Calculated properties

## NaYbS<sub>2</sub> (#166)
GGA-PBEsol results
remark: 4f levels left out
hole conductivity effective mass (directional harmonic mean): 0.491 m0

## BaSrTi<sub>2</sub>O<sub>6</sub> (BST 50/50) (#225), biaxial ε<sub>∥</sub> = +1.5%, (001) plane
r²SCAN results
remark: doubtful
hole conductivity effective mass (directional harmonic mean): 1.192 m0

## KSrHfBiO<sub>6</sub> (#216), biaxial ε<sub>∥</sub> = -0.75%, (111) plane
GGA-PBE results
remark: doubtful
hole conductivity effective mass (directional harmonic mean): 1.389 m0

## NaZnF3 (Pnma), -1.5% biaxial strain in the (001) plane
GGA-PBEsol results
remark: doubtful
hole conductivity effective mass (directional harmonic mean): 1.605 m0

## TiWO<sub>5</sub> (#26), biaxial ε<sub>∥</sub> = +1%, (001) plane
GGA-PBE results
remark: doubtful
hole conductivity effective mass (directional harmonic mean): 4.006 m0

## Bi2ScSbTe6, sheet
MS2 results
hole conductivity effective mass (directional harmonic mean): 0.833 m0

## SiS2-type beryllium dibromide
LDA results
hole conductivity effective mass (directional harmonic mean): 2.631 m0

## GaAlP2 (P-4m2)
GGA-PBE results
hole conductivity effective mass (directional harmonic mean): 0.278 m0

## zincblende gallium(III) nitride (#216), (110) biaxial strain, ε<sub>∥</sub> = +3%, ε<sub>⊥</sub> = 0
r²SCAN results
hole conductivity effective mass (directional harmonic mean): 0.342 m0
strain energy E<sub>s</sub>: 28.98 meV/atom
average of the two in-plane principal stresses (tension taken as positive): 12.76 GPa
measured: unstrained GaN (P63mc): hole mass = 0.6 m_e (density-of-states)

## BaSr<sub>2</sub>Ti<sub>3</sub>O<sub>9</sub> (#164), biaxial ε<sub>∥</sub> = -1%, (0001) plane
GGA-PBE results
hole conductivity effective mass (directional harmonic mean): 1.152 m0
strain energy E<sub>s</sub>: 3.049 meV/atom
average of the two in-plane principal stresses (tension taken as positive): -3.696 GPa

## MgZnO<sub>2</sub> (#6), biaxial ε<sub>∥</sub> = +2%, (010) plane
vdW-DF-cx results
hole conductivity effective mass (directional harmonic mean): 0.890 m0

## InB<sub>5</sub>N<sub>6</sub> (#189), 2 GPa
r2SCAN+D3(BJ) results
remark: doubtful
hole conductivity effective mass (directional harmonic mean): 0.729 m0

## GeSi3O8 (Immm), +3% biaxial strain in the (010) plane
GGA-PBEsol results
hole conductivity effective mass (directional harmonic mean): 1.301 m0
strain energy E<sub>s</sub>: 31.90 meV/atom
average of the two in-plane principal stresses (tension taken as positive): 19.45 GPa

## W<sub>3</sub>MoS<sub>4</sub>Se<sub>4</sub> (#156), uniaxial [1-100] strain of +1.2%
GFN1-xTB (tight binding) results
remark: doubtful
hole conductivity effective mass (directional harmonic mean): 1.791 m0

## 15R-zinc(II) sulfide, uniaxial [11-20] strain of -1.2%
GGA-PBEsol results
hole conductivity effective mass (directional harmonic mean): 0.437 m0
strain energy E<sub>s</sub>: 0.918 meV/atom
uniaxial normal stress (compression negative): -1.143 GPa
measured: unstrained ZnS (phase not stated): hole mass = 0.58 m_e (300 K, zincblende and wurtzite not distinguished)

## PbSe (lead(II) selenide) (#139)
LDA results
remark: doubtful: the gap is so narrow that the bands may be inverted
hole conductivity effective mass (directional harmonic mean): 0.097 m0
measured: PbSe (halite, Fm-3m): hole mass = 0.34 m_e